Simulation summary

Q: What does hybrid DFT (HSE06) give for Ga2In2P3As in R3m?
A: The formation energy from the elements is -0.4 eV atom⁻¹.

Q: What does HSE06+D3(BJ) give for Y4Ge2BrCl3 in Cm?
A: The direction-averaged hole mass mh (harmonic mean) is 0.534 m0 and the energy of mixing ΔE_mix (reference states: Y2GeCl2 and Y2GeBr2, both in space group P-3m1) is 1.868 meV atom⁻¹.

Q: What does HISS give for SnPb2Se2Te in P-3m1?
A: The calculated band gap is 0.6 eV.

Task: estimate the DFT (LDA) result for WTa in P2_1/m.
Answer: density of states within about 0.2 eV of the Fermi energy 0.691 states/eV per atom, mean Fermi velocity ⟨vF⟩ 5.938 10⁵ m/s, direction-averaged ωp 7.986 eV and product of resistivity and electron mean free path, averaged over directions 6.494 10⁻¹⁶ Ω m²

Task: estimate the rev-vdW-DF2 result for Mo3S3Se2Te in Cm.
Answer: direction-averaged hole mass mh (harmonic mean) 0.976 m0

Q: What does DFT (PBEsol) give for In2Sc2Y3N7 in R-3m?
A: The direction-averaged hole mass mh (harmonic mean) is 0.414 m0, the VRH shear modulus G is 108.0 GPa, the VRH-averaged elastic modulus E is 270.5 GPa, the second-order elastic constant C11 is 348.9 GPa and the second-order elastic constant C12 is 108.7 GPa.

Task: estimate the DFT (r2SCAN) result for SnPtScLi in F-43m ((001) biaxial strain, ε = +3%).
Answer: mean atomic volume 18 A^3/atom

Task: estimate the PET-OMat-S (machine-learned potential) result for ZnCd5Se2Te4 in P3m1.
Answer: VRH shear modulus G 14.77 GPa, VRH-averaged elastic modulus E 39.25 GPa, second-order elastic constant C11 58.43 GPa, second-order elastic constant C12 30.52 GPa, second-order elastic constant C13 24.25 GPa and second-order elastic constant C33 68.43 GPa

Q: What does MACE-MPA-0 (machine-learned potential) give for Au2SrSiSSe3 in P1?
A: The softest optical mode frequency at q = 0 (negative if unstable) is 28.99 cm^-1.

Q: What does r2SCAN+D4 give for Ba4O3F2 in C2/m?
A: The calculated band gap is 3.3 eV.

Task: estimate the AM05 result for SrBa2SeO6 in Fm-3m.
Answer: mean atomic volume 15 A^3/atom

Q: What does DFT (LDA) give for MoSi2-type Au2Al in I4/mmm (+1% biaxial strain in the (001) plane)?
A: The density of states within about 0.2 eV of the Fermi energy is 0.238 states/eV per atom, the mean Fermi velocity ⟨vF⟩ is 11.68 10⁵ m/s, the strain energy per atom is 1.689 meV atom⁻¹ and the mean in-plane stress σ∥ (positive = tensile) is 1.596 GPa.